SbAl3As4 in #156
functional: HSE06
ΔE_f: -0.3 eV per atom

SrCO3 (strontium carbonate) in #160
functional: PBEsol
Θ_D (elastic): 405.9 K

BaAs2Sb in #12
functional: HSE06
calculated bandgap: 0.7 eV

Sr2Cr2OS2F2 in #139, at 12 GPa
functional: HSE06
net spin moment: 0.9 μ_B/atom

NaBC in #194
functional: WC
ΔE_f: 0.0 eV per atom

tetragonal Sr2ZnMoO6
functional: HSE06+BSE
E_b (lowest direct exciton): 1.156 eV
E_X (lowest bright state): 3.174 eV
index of refraction n at a wavelength of 589 nm accounting for electron-hole attraction: 2.269

HfPt4 in I4/m
functional: SevenNet-l3i5 (machine-learned potential)
remark: without LO-TO splitting
top zone-centre optical mode: 153 1/cm

TaN2F4 in P-1, +3% uniaxial strain along [001]
functional: HSE12s
DOS within ~0.2 eV of E_F: 0.702 states/eV per atom

CdY2O4 in #63
functional: HSE06
calculated direct band gap: 4.366 eV

CaMgTe2 in #166
functional: r2SCAN
calculated bandgap: 2.2 eV

fcc calcium, -1.5% uniaxial strain along [111]
functional: WC
resistivity–mean free path product in the basal plane: 12.32 10⁻¹⁶ Ω m²
(ρλ)_c: 13.02 10⁻¹⁶ Ω m²

CsC2 in I4/mmm
functional: r2SCAN
resistivity–mean free path product in the basal plane: 625.8 10⁻¹⁶ Ω m²
(ρλ)_c: 7.793 10⁻¹⁶ Ω m²

K2ScRuO6 in #225
functional: PBEsol
cell volume per atom: 12 Å³ per atom

ordered In0.25Ga0.75As in #160
functional: r2SCAN
remark: without LO-TO splitting
top zone-centre optical mode: 269 1/cm

Be2Zn3Se5 in #160
functional: HSE06
calculated bandgap: 3.1 eV

Mn4C5 in I4/m
functional: r²SCAN+SOC
DOS within ~0.2 eV of E_F: 0.395 states/eV per atom
maximum atom-resolved spin moment: 2.481 Bohr magnetons
largest absolute orbital contribution to an atom's magnetic moment: 0.007 Bohr magnetons

InSbS3 in #36, -2.4% uniaxial strain along [010]
functional: rVV10
minimum optical phonon frequency ω_min at the Γ point (imaginary modes negative): 21.34 1/cm

Cs2KSc3Te6 in #12
functional: PBEsol
remark: doubtful
static k value: 17

HfPdCuGa2 in I-4m2
functional: r²SCAN+SOC
ΔE_f: -0.4 eV per atom

LuIn2AuO6 in #2
functional: PBEsol
cell volume per atom: 13 Å³ per atom

Ba3Ca3Bi2SbH3 in R32, at 8 GPa
functional: HSE03
calculated bandgap: 0.7 eV

Cu2InBSe4 in #82
functional: PBEsol
ΔE_f: -0.2 eV per atom

ordered Ba0.5Sr0.5WO4 in #82
functional: PBEsol
remark: without LO-TO splitting
top zone-centre optical mode: 920 1/cm

ScAgCuMg in #216
functional: RPA@r²SCAN
ΔE_f: -0.2 eV per atom